Simulation summary

According to DD-RSH-CAM, a cadmium-for-lead substitution in clausthalite (PbSe) has a d_min(Cd–Se), q = 0 of 2.90 Å and a Δr(Cd) from the lattice site, q = 0 of 0.02 Å.